| crystal | symmetry | case | theory | surface formation energy [J m⁻²] |
|---|---|---|---|---|
| CoMn₂V₄Si | R3̄m | (011̄8)-oriented surface | r2SCAN | 2.12 |